HSE06+D3(BJ) gives As$_7$P in P1, #1 (remark: doubtful: it includes the strain energy of another functional's geometry) an alloy formation energy referenced to the Cmce phases of phosphorus and arsenic of 15.42 meV/atom.